DFT results

Task: estimate the r2SCAN+U+rVV10, with HSE06's ε∞ result for FeVMoO7 (space group P-1).
Answer: highest Γ-point phonon frequency including LO–TO splitting 1046 cm⁻¹ and maximum refractive index n over all polarization directions 2.09

Q: What does Boltzmann equation in r2SCAN+U give for BaFe2O4 (space group Cmc21)?
A: The coherence fraction κ_C/κ_L at room temperature (r2SCAN+U, BTE) is 14.90 % and the r2SCAN+U BTE mode-averaged phonon linewidth normalized by frequency at room temperature is 2.59 %.

Task: estimate the HSE06, on the structure from r2SCAN+U, of the electrons alone, at long wavelengths result for Cu2Ti3O8 (space group C2/m).
Answer: Δn 0.277 and RI 2.246

Task: estimate the r2SCAN meta-GGA result for LaAg10Al2 (space group Fmmm).
Answer: formation energy per atom -0.13 eV atom⁻¹

Q: What does HSE06 hybrid DFT give for Ca5Sn2As6 (space group Pbam)?
A: The computed bandgap energy is 0.80 eV.

Q: What does HSE06, on the structure from r2SCAN+U give for CaLaCrVO6 (space group Pc)?
A: The high-frequency dielectric constant ε_∞ is 5.25.

Q: What does Boltzmann equation in r2SCAN give for Ta3O7F (space group Cmm2) (temperature: 300)?
A: The avg. lattice thermal conductivity (LTC) at room temperature with the r2SCAN meta-GGA is 8.08 W/m-K, the κ_lat along the lowest-conductivity axis (T = 300 K, BTE, r²SCAN) is 5.73 W/m-K, the ratio of maximum to minimum directional lattice thermal conductivity at room temperature from the Boltzmann transport equation with the r2SCAN functional is 2.22, the ⟨Γ/ω⟩ (phonon BTE, r2SCAN, 300 K) is 3.76 % and the relative coherence contribution to the lattice thermal conductivity at room temperature (BTE, r2SCAN) is 8.92 %.

Q: What does r2SCAN+rVV10 give for AgZnGaTe3 (space group C222_1) (temperature: 300, grain: 20)?
A: The largest principal value of the r2SCAN BTE lattice thermal conductivity tensor at room temperature is 2.87 W/m-K, the Tr(κ_L)/3 of the isotopically pure material at room temperature (BTE, r2SCAN functional) is 2.64 W/m-K, the τ_4ph⁻¹/τ_tot⁻¹ for heat-carrying modes (r2SCAN-BTE, T = 300 K) is 22.1 %, the r2SCAN BTE mean free path Λ_50 at 50% thermal conductivity accumulation at room temperature is 72.5 nm, the lattice contribution to the thermal conductivity along a at room temperature (Boltzmann transport, r2SCAN functional) is 2.87 W/m-K and the b-axis lattice thermal conductivity at room temperature from the Boltzmann transport equation with r2SCAN is 2.16 W/m-K.